DFT results

* Ru2Rh (P-3m1, no. 164), neutral ruthenium vacancy (V(Ru)) (next to 12 Ru), supercell of 54 atoms: r2SCAN density of states within about 0.4 eV of the Fermi level 1.015 states/eV per atom
* Ta2Pt9Ag (P4/mmm, no. 123), neutral platinum vacancy (V(Pt)) (site 4 of 4), supercell of 24 atoms: SCAN+rVV10 density of states within about 0.4 eV of the Fermi level 0.402 states/eV per atom
* Y6Zn3Si2Ge (C2/m, no. 12): WC density of states within about 0.4 eV of the Fermi level 0.554 states/eV per atom
* Au3In4Sn2 (P-3m1, no. 164), neutral native tin interstitial (Sn(i)), supercell of 36 atoms: PBEsol density of states within about 0.4 eV of the Fermi level 0.363 states/eV per atom
* BaRh2Zn2 (I4/mmm, no. 139): PBEsol density of states within about 0.4 eV of the Fermi level 0.597 states/eV per atom
* NbMoS2Se2 (Pmm2, no. 25), neutral sulfur vacancy (V(S)) (next to 2 Mo and 1 Nb), supercell of 24 atoms: HSE06+D3(BJ) density of states within about 0.4 eV of the Fermi level 0.303 states/eV per atom
* Nb4C2SiSn (P-6m2, no. 187), neutral antisite niobium on the silicon sublattice (Nb(Si)), supercell of 32 atoms: HSE06 density of states within about 0.4 eV of the Fermi level 0.407 states/eV per atom
* W3Mo5 (P4mm, no. 99): r2SCAN density of states within about 0.4 eV of the Fermi level 0.545 states/eV per atom
* Hf5Ga2Sb (Fmmm), Sn substituting for Sb, 1 in 4: r2SCAN+SOC density of states within about 0.4 eV of the Fermi level 0.934 states/eV per atom
* La2IrSn8 (Cmmm, no. 65): PBEsol density of states within about 0.4 eV of the Fermi level 0.436 states/eV per atom
* Ba2NiP (R3m): HISS density of states within about 0.4 eV of the Fermi level 0.453 states/eV per atom
* Ni4Co8PdPt3 (P3m1, no. 156): HSE12s density of states within about 0.4 eV of the Fermi level 0.302 states/eV per atom, spin polarisation near the Fermi level -10.73 %, largest spin moment on one atom 2.331 μB
* Fe2PdMn3Ni9 (Imm2): PBEsol density of states within about 0.4 eV of the Fermi level 1.139 states/eV per atom, spin polarisation near the Fermi level -5.13 %, largest spin moment on one atom 3.163 μB, energy of mixing from FeMnNi3 and PdMnNi3 in the Imm2 structure -8.936 meV/atom
* MgPd9Zn2 (P4/mmm): HSE06 density of states within about 0.4 eV of the Fermi level 0.639 states/eV per atom
* Ta3Mo3Al2C4 (P-3m1, no. 164), neutral molybdenum vacancy (V(Mo)) (3-fold site), supercell of 48 atoms: HLE17 density of states within about 0.4 eV of the Fermi level 0.460 states/eV per atom
* Pd2AuBi (Fm-3m, no. 225), substitutional antimony on the bismuth site (Sb(Bi)), 1 out of 8: r2SCAN density of states within about 0.4 eV of the Fermi level 0.348 states/eV per atom
* Co3N (P6322), P substituting for N, 1 in 6: HSE06 (remark: doubtful: the cell isn't fully relaxed) density of states within about 0.4 eV of the Fermi level 0.198 states/eV per atom, spin polarisation near the Fermi level -34.45 %, net spin moment of the cell 36.01 μB, largest spin moment on one atom 2.178 μB
* BaNb4O6 (P4/mmm, no. 123): r2SCAN+SOC density of states within about 0.4 eV of the Fermi level 0.232 states/eV per atom
* Ba4PtPd2 (I-42d, no. 122), neutral palladium vacancy (V(Pd)), supercell of 28 atoms: r2SCAN density of states within about 0.4 eV of the Fermi level 0.573 states/eV per atom
* Zr4SnSe5Te5 (P3m1, no. 156), substitutional arsenic on the tellurium site (As(Te)) (site 5 of 5), 1 out of 15: LDA density of states within about 0.4 eV of the Fermi level 0.297 states/eV per atom
* AgCu6In (P-6m2, no. 187), substitutional palladium on the copper site (Pd(Cu)) (site 1 of 2), 1 out of 18: PBEsol density of states within about 0.4 eV of the Fermi level 0.283 states/eV per atom
* Y3Ru2Al9 (Immm), neutral Al vacancy (8-fold site), 28-atom cell: BLYP (remark: doubtful: the average over energy may be far from the value at the Fermi level itself, and can even change the other way) density of states within about 0.4 eV of the Fermi level 0.533 states/eV per atom
* LaFe3Ge2 (P63/mmc, no. 194), substitutional indium on the germanium site (In(Ge)), 1 out of 12: r2SCAN density of states within about 0.4 eV of the Fermi level 0.642 states/eV per atom, spin polarisation near the Fermi level -29.18 %, net spin moment of the cell 42.97 μB, largest spin moment on one atom 2.858 μB
* TaIrSi (Pnma, no. 62), neutral silicon vacancy (V(Si)), supercell of 24 atoms: HSE06 density of states within about 0.4 eV of the Fermi level 0.351 states/eV per atom